First-principles data

AlGaInP₃ (P3m1), biaxial ε∥ = -2%, (0001) plane by TASK -> hole eff. mass (directional harmonic avg.) 0.318 m_0
K2TaBiO6 (Amm2) by DFT (r2SCAN) -> DOS near EF (about ±0.2 eV) 0.200 states/eV per atom
Al₅In₂ (R3̄m), +2.4% uniaxial strain parallel to [112̄0] by PBE+D3(BJ) -> DOS near EF (about ±0.2 eV) 0.452 states/eV per atom
O₈RuTiW₂ (Pm), biaxial ε∥ = +1%, (001) plane by DFT (r2SCAN) -> DOS near EF (about ±0.4 eV) 0.378 states/eV per atom
AsBi₃Se₆, 2D slab, uniaxial strain of +4.8% parallel to the shortest primitive vector, no Poisson relaxation by DFT (r2SCAN) -> average electron effective mass 0.14 m_0
ordered Sn₀.₅Si₀.₅O₂ (Cmmm), under 2 GPa pressure by hybrid DFT (HSE06) -> calculated bandgap energy 3.75 eV
ordered In₀.₂Ga₀.₈P (R3m) by DFT-PBE -> mean atomic volume 22.0 Å³/atom
Au₂BiIn₂ (P3m1) by PET-OMat-S (machine-learned potential) -> C44 4.42 GPa, Poisson's ratio (Voigt–Reuss–Hill average) 0.445, longitudinal sound speed in the polycrystalline material 2.251 km s⁻¹, shear sound speed (polycrystalline) 0.709 km s⁻¹, elastic Debye temperature θD 81.26 K
sodium lutetium sulfide (R3̄m), [11̄00]–[112̄0] shear strain: +3.6% by PBEsol+D3 (remark: without LO-TO splitting) -> maximum zone-center phonon frequency (no LO-TO splitting) 294 cm^-1
CdHg₄SeTe₄ (R3̄m) by DFT-PBEsol -> mean atomic volume 26.3 Å³/atom
LaO₆Sc₂Y (P4/mmm) by DFT-PBE -> formation energy per atom -3.20 eV per atom
Hg3S2Se (P3m1), at 3 GPa by rSCAN -> calculated bandgap energy 0.00 eV